DFT results

| formula | space group | theory | density of states within about 0.2 eV of the Fermi level [states/eV per atom] | mean Fermi velocity [10⁵ m/s] |
|---|---|---|---|---|
| RuCu3 | No. 187 | WC | 0.772 | 4.450 |
| PtGa2 | No. 123 | LDA | 0.431 | 6.563 |